{"formula": "K2UO4 (001)", "sg": "I4/mmm, #139", "case": "film 13.2 angstroms in thickness", "xc": "r2SCAN+SOC", "theoretical minimum direct band gap [eV]": 1.948}
{"formula": "PdAg5", "sg": "Cmmm", "xc": "HSE12", "theoretical electronic band gap [eV]": 0.00}
{"formula": "BiGaO3", "sg": "Pmc21", "case": "(010) surface, 11.8 Å film", "xc": "DFT-PBEsol", "E_vac − E_VBM [eV]": 5.33}
{"formula": "Sr2NiZn2P3", "sg": "P63/mmc, #194", "case": "Au_Zn center, on 1 of 12 sublattice sites", "xc": "DFT-r2SCAN", "remark": "doubtful: two programs disagree under PBEsol", "net μ_spin per cell [Bohr magnetons]": 2.089}
{"formula": "CaFeCoC2", "sg": "I-4m2", "case": "(100) surface, 10.2 Å film", "xc": "DFT (LDA)", "electronic density of states near the Fermi level (within about 0.2 eV) [states/eV per atom]": 0.500}
{"formula": "CaLaPd4Ge2", "sg": "P-6m2, #187", "xc": "DFT-PBEsol", "heat of formation [eV/atom]": -0.75}
{"formula": "Ta6Al7", "case": "(10-11) film, about 13 Å thick", "xc": "HISS", "vacuum work function [eV]": 4.02}
{"formula": "ScHfTe4", "sg": "P2/m, #10", "xc": "r2SCAN+D3(BJ)", "heat of formation [eV/atom]": -1.06}